Calculated properties

HISS predicts that interstitial Ta (Ta(i)) in monoclinic HfO2 (μ_tot(q = +2) = 1 μB, μ_tot(q = +1) = 0 μB) (remark: such values missed their lab check) has an emission linewidth at 0 K for electron capture by the +2 charge state of 0.44 eV.

DD-r2SCAN gives Co incorporated on the Ga sublattice (Co(Ga)) in wurtzite GaN (space group P63mc) (μ_tot(q = +1) = 5 μB, μ_tot(q = 0) = 4 μB) (remark: such values missed their lab check) an emission linewidth at 0 K for electron capture by the +1 charge state of 0.40 eV.

HISS gives Cl on Si's site in diamond cubic Si (space group Fd-3m) (net spin 0 μB at charge +1 and 1 μB at charge 0) (remark: the spin is unsure; may be a broken-symmetry spin state; such values missed their lab check) a spectral width of the emission at T = 0 K (h⁺ capture, initial q = 0) of 0.10 eV.

r²SCAN predicts that Bi on Si's site in beta-Si3N4 (space group P63/m) (net spin 1 μB at charge 0 and 0 μB at charge -1, in a metastable form at charge 0) (remark: it has rearranged away from the named sites; one charge is never the lowest (negative U); such values missed their lab check) has an emission linewidth at 0 K for electron capture by the 0 charge state of 0.64 eV.

r²SCAN predicts that a C-site vacancy (V(C)) in 4H-SiC (space group P63mc) (at the k site of the C sublattice, magnetization 1 μB (charge state +1) and 0 μB (charge state 0), metastable geometry in charge state 0) (remark: a lower electronic state was found; such values missed their lab check) has an emission linewidth at 0 K for electron capture by the +1 charge state of 0.38 eV and a spectral width of the emission at T = 0 K (h⁺ capture, initial q = 0) of 0.43 eV.